DFT results

## 4H-SiC in P63mc, interstitial Ir, 4H polytype, charge -1, atom: Ir with 4 C at 2.02 to 2.24 Å and 6 Si at 2.15 to 2.59 Å, part of the defect
PBEsol ΔSCF on r2SCAN geometries results
remark: such values missed their lab check, which had only other elements; the frozen core may make Ir's shifts too large
Ir 4f core-level binding energy shift relative to substitutional Ir on the Si site in charge state +1: -2.33 eV